First-principles data

Compound, System, Theory, Remark, Result
amorphous InGaZnO4 quenched at 3 K/ps, metal with a share of the trapped electrons at interstitial H (charge -1; with two electrons trapped on metals), LAK on r2SCAN geometries, "such values missed their lab check, which had only other elements; a learned potential made the glass; most sites may ionize in a larger cell; some sites aren't minima in HSE06; most sites include a lasting rearrangement of the glass; most sites are probably less stable than at charge +1", "mean absolute nuclear quadrupole coupling constant C_Q of indium-115 across 33 sites where that atom is indium 304 MHz; ¹¹⁵In C_Q magnitude (min. of 33 In sites) 103 MHz; unsigned quadrupolar coupling C_Q of the ¹¹⁵In nucleus, greatest value among 33 sites where the species is In 505 MHz; standard deviation (1σ) of the magnitude of the ¹¹⁵In quadrupolar coupling constant C_Q over 33 In sites 95 MHz; 8-site mean of the magnitude of C_Q = eQV_zz/h for In-115 bound to 3 O 309 MHz; 18-site mean of the magnitude of C_Q = eQV_zz/h for In-115 bound to 4 O 333 MHz"
amorphous In-Zn oxide (In:Zn = 1:1), metal with a share of the trapped electrons at interstitial H (charge -1; with two electrons trapped on metals), LAK on r2SCAN geometries, "such values missed their lab check, which had only other elements; a learned potential made the glass; most sites may ionize in a larger cell; some sites aren't minima in HSE06; most sites include a lasting rearrangement of the glass; most sites are probably less stable than at charge +1", "mean absolute nuclear quadrupole coupling constant C_Q of indium-115 across 38 sites where that atom is indium 271 MHz; ¹¹⁵In C_Q magnitude (min. of 38 In sites) 115 MHz; unsigned quadrupolar coupling C_Q of the ¹¹⁵In nucleus, greatest value among 38 sites where the species is In 438 MHz; standard deviation (1σ) of the magnitude of the ¹¹⁵In quadrupolar coupling constant C_Q over 38 In sites 86 MHz; 12-site mean of the magnitude of C_Q = eQV_zz/h for In-115 bound to 3 O 315 MHz; 19-site mean of the magnitude of C_Q = eQV_zz/h for In-115 bound to 4 O 253 MHz"